Simulation summary

* ZnCd2Se3 [P31m, no. 157], Te dopant on a Se site (next to 3 Cd and 1 Zn), 1 of 18 replaced: HSE06 (remark: doubtful: it includes the strain energy of another functional's geometry) substitutional energy 0.60 eV
* CuTeSeCl [P21/c, no. 14], two-dimensional crystal, number of layers: 3: MS1 calculated direct band gap 1.147 eV
* Ba4PtPdBr2 [P2/m], neutral Pt vacancy, 32-atom cell, from the pure elements: r2SCAN+SOC (remark: doubtful: it includes the strain energy of another functional's geometry) formation enthalpy 1.90 eV
* SnSr2 [Pnma, no. 62], (001) facet, slab thickness = 15.0 Å: SOGGA ionization potential (IP) 2.54 eV
* MoFeO4Cl [P4/nmm, no. 129], two-dimensional crystal, 1-layer slab: rev-vdW-DF2 (remark: not the ground state) largest local magnetic moment (spin contribution) 3.846 μ_B
* ZnIrLa [P-6m2, no. 187], (11-20) facet, slab thickness = 6.5 Å: LDA calculated energy band gap 0.00 eV
* CaHfS3 [Pnma], (100) surface, 10.4 Å film: PBEsol EA 4.36 eV
* VIr3 [Pm-3m]: AM05 electronic density of states near the Fermi level (within about 0.4 eV) 0.692 states/eV per atom
* Ni2Si [P-62m, no. 189], In dopant on a Si site (11-fold site), 1 of 9 replaced: vdW-DF-cx (remark: doubtful: the average over energy may be far from the value at the Fermi level itself, and can even change the other way) electronic density of states near the Fermi level (within about 0.4 eV) 0.402 states/eV per atom
* Co3Cr, (0001) slab, thickness ≈ 8 Å, Fe substituted for the outermost Co: PBEsol (remark: doubtful) electronic density of states near the Fermi level (within about 0.2 eV) 0.798 states/eV per atom, spin polarization ratio near the Fermi energy -48.84 %, largest local magnetic moment (spin contribution) 2.043 μ_B
* MgHf2In3 [Cmmm]: r2SCAN electronic density of states near the Fermi level (within about 0.2 eV) 0.340 states/eV per atom
* YScB4 [P6/mmm], neutral Y vacancy, 24-atom cell: LDA electronic density of states near the Fermi level (within about 0.4 eV) 0.295 states/eV per atom
* Ga2Zn2Ag7 [Imm2, no. 44], (010) facet, slab thickness = 17.6 Å: vdW-DF2 (remark: doubtful: it includes the strain energy of another functional's geometry) γ_surf 0.28 J/m²
* PtCuAl3 [P3m1], (11-20) surface, 4.2 Å film: r2SCAN electronic density of states near the Fermi level (within about 0.2 eV) 0.348 states/eV per atom
* BiHfMg, (100) slab, thickness ≈ 11 Å, indexed as {110} in the underlying tetragonal cell: optPBE-vdW electronic density of states near the Fermi level (within about 0.2 eV) 0.477 states/eV per atom
* SnMgLi2Se2S2 [Pc, no. 7]: r2SCAN m_e* 0.41 m_e
* monoclinic BaCO3 [P21/m, no. 11], neutral C vacancy, calculated in a cell of 40 atoms: PBE0 calculated maximum gap around the Fermi energy 5.488 eV, calculated energy gap between occupied and unoccupied states 5.488 eV
* GaZn3Pt4Ca2 [P-4m2, no. 115]: N12 electronic density of states near the Fermi level (within about 0.4 eV) 0.326 states/eV per atom
* La6As2P3S [P-1, no. 2], C dopant on a P site (site 2 of 2), 1 of 9 replaced: r2SCAN electronic density of states near the Fermi level (within about 0.4 eV) 0.178 states/eV per atom
* Al5Pd [I4/mcm, no. 140], Cd dopant on an Al site (9-fold site), 1 of 40 replaced: BEEF-vdW electronic density of states near the Fermi level (within about 0.4 eV) 0.300 states/eV per atom
* ScCu4ZnAl2 [P4/mmm], Si substituting for Al (8-fold site), 1 in 8: r2SCAN+rVV10+SOC electronic density of states near the Fermi level (within about 0.4 eV) 0.360 states/eV per atom
* Sn2ZrHfS8 [I-4m2, no. 119], (100) facet, slab thickness = 8.3 Å: HSE06 nearest-neighbor distance averaged over all atoms 2.439 Å, vertical distance between the film's topmost and bottommost nuclei 7.494 Å, shortest interatomic distance d_min 2.375 Å
* CuAlSeTe [Cc]: PBEsol E_f -0.44 eV atom⁻¹
* NiAs-type TiSe [P63/mmc], Ga substituting for Ti, 1 in 18: r2SCAN+SOC (remark: doubtful: it includes the strain energy of another functional's geometry) substitutional energy 2.80 eV
* Ge4TeSe3 [R-3m, no. 166]: HSE06 (remark: doubtful: it includes the strain energy of another functional's geometry) E_f -0.16 eV atom⁻¹
* CaRu2BSn2 [P4/mmm, no. 123]: LDA electronic density of states near the Fermi level (within about 0.4 eV) 0.360 states/eV per atom
* Mo2W2S5Te3 [Pm, no. 6], Bi dopant on a Te site (site 1 of 3), 1 of 6 replaced: HSE06+D3(BJ) calculated maximum gap around the Fermi energy 0.458 eV, calculated energy gap between occupied and unoccupied states 0.000 eV
* ZnPbTe2 [R3m, no. 160]: LDA calculated energy band gap 0.67 eV
* AlGa2As3 [Cc, no. 9]: LDA m_e* 0.05 m_e
* LaAg9Zn3 [P-1], Mg substituting for Ag (10-fold site), 1 in 18: LDA (remark: doubtful: it includes the strain energy of another functional's geometry) substitutional energy -0.31 eV
* Pt5Sc2Ge [Pbam, no. 55], Zr dopant on a Sc site, 1 of 8 replaced: r2SCAN substitutional energy 0.77 eV
* VNb3O8 [Pm, no. 6]: PBEsol (remark: doubtful) volume per atom 12.0 Å³ per atom